Calculated properties

According to PBE, Rh on 2-plane MgSe on GaAs(110) has an electron barrier height of 1.35 eV, a log₁₀(midgap DOS) of 13.10 per eV and cm² and an interfacial separation energy of 0.886 J m-2. According to PBEsol interface lineup with HSE06 bulk band edges including spin-orbit coupling, the Y3Si5/Si interface with 1/3 ML Sn in plane 1 and a doping concentration of 3 × 10²⁰ cm⁻³ has an electron barrier height of 0.368 eV. At the r2SCAN level, the La–MgS–GaAs(110) heterostructure with 2 atomic planes of MgS shows an electron barrier height of 1.43 eV. At the PBE level, the Au–AlAs–GaAs(110) heterostructure with 3 atomic planes of AlAs shows an electron barrier height of 1.17 eV, a log₁₀(midgap DOS) of 13.18 per eV and cm² and an interfacial separation energy of 1.52 J m-2. According to r2SCAN, Pt on H-terminated GaAs(110) has an electron barrier height of 0.841 eV. According to LDA, IrSi2 on Si, type B, 1/3 In in plane 2, doped to 3 × 10²⁰ cm⁻³ has an electron barrier height of 0.219 eV, an interfacial separation energy of 2.88 J m-2, a Fermi-level depth (in the slab's own bands) of 0.00 eV and a log₁₀ ρc,p of -8.90 Ω cm². At the r2SCAN level, the Pd–MgS–InP(110) heterostructure with 2 atomic planes of MgS shows an electron barrier height of 1.02 eV. According to PBE, NiSi2 on Si, type B, doped to 2 × 10²⁰ cm⁻³ has an electron barrier height of 0.461 eV, an interfacial separation energy of 2.28 J m-2, a Fermi-level depth (in the slab's own bands) of 0.00 eV and a log₁₀ ρc,p of -8.89 Ω cm².